Calculated properties

compound & symmetry & experiment & functional & remark & formation enthalpy [eV per atom] \\
\hline
CaY2SbN & P4/mmm, No. 123 & - & PBEsol & - & -1.14 \\
Ta3Cd & Cmmm, No. 65 & - & PET-OMAD-S (machine-learned potential) & - & 0.08 \\
NbNi & P4/mmm, No. 123 & NbNi (phase not stated): formation enthalpy -45.2 kJ/mol & HSE06 & doubtful: it includes the strain energy of another functional's geometry & -0.07 \\
Ta2PtAl3 & P3m1, No. 156 & - & vdW-DF-cx & doubtful: it includes the strain energy of another functional's geometry & -0.22 \\
ZrCo2As2 & I4/mmm, No. 139 & - & LDA & doubtful: it includes the strain energy of another functional's geometry & -0.54 \\
Mg4STe2Se & Pm, No. 6 & - & SevenNet-l3i5 (machine-learned potential) & - & -1.07 \\
GaAlB2P4 & Pm & - & PBEsol & - & -0.19 \\
NaBaLaWO6 & F-43m, No. 216 & - & BLYP & doubtful: it includes the strain energy of another functional's geometry & -2.71 \\
MgSnF6 & Fm-3m, No. 225 & - & LDA & - & -3.11 \\
Au2GaSb & R-3m, No. 166 & - & HSE06 & - & -0.03 \\
CsK2ScP2O8 & P-3m1 & - & SevenNet-l3i5 (machine-learned potential) & - & -2.56 \\
zincblende BeTe & - & - & r2SCAN & - & -0.47 \\